Si: silicon with 2 B added and 3 Si removed, in charge state −2, structure e47b83 by DFT-r2SCAN => energy from the start -0.28 eV